Computed values

[HSEsol] AlMg2In3Y3La3 in Imm2: D(E) averaged from about 0.4 eV below to about 0.4 eV above E_F = 0.469 states/eV per atom
[r²SCAN] CsBaF3 in R3c: lattice parameter a = 7.092 Å, c lattice constant = 17.12 Å, density ρ = 4.371 g/cm³, average nearest-neighbor distance = 2.651 Å
[GGA-PBEsol] Pd2BaSb in R-3m: ρ_0λ averaged over transport directions = 16.86 10⁻¹⁶ Ω m², (ρλ)_ab = 11.47 10⁻¹⁶ Ω m², c-axis resistivity–mean free path product = 284.8 10⁻¹⁶ Ω m², VRH Poisson's ratio = 0.327, longitudinal sound velocity v_l (polycrystalline) = 3.472 km/s, v_t (polycrystal) = 1.761 km/s
[mTASK] Sn3SeS5 in P3m1, -0.75% biaxial strain in the (0001) plane: calculated energy gap = 1.65 eV
[LDA] CdSc2O4 in R3m: calculated energy gap = 2.20 eV
[PBEsol on HSE06 bands with spin–orbit coupling] InGa2P3 in P3m1, +0.8% biaxial strain in the (0001) plane: electron mobility averaged over all directions at 300 K = 2324 cm2/V·s, average electron mobility in the strained plane at 300 K = 2515 cm2/V·s, cross-plane electron mobility (normal to the strained plane, 300 K) = 1942 cm2/V·s, one-third of the trace of the hole mobility tensor at 300 K = 193.8 cm2/V·s, average hole drift mobility in the plane of strain at 300 K = 253.0 cm2/V·s, hole mobility perpendicular to the strained plane at 300 K = 75.20 cm2/V·s
[MACE-MPA-0 (machine-learned potential)] WTa2SiC4 in P3m1: modulus of rigidity (Hill average) = 53.50 GPa, Hill Young's modulus E_H = 147.1 GPa, C11 = 271.5 GPa, C12 = 144.9 GPa, C13 = 162.7 GPa, C33 = 285.4 GPa
[LDA] Bi3AsSe6 in R3m, -1% biaxial strain in the (0001) plane: E_strained − E_unstrained = 1.632 meV per atom, average in-plane stress (tensile positive) = -1.025 GPa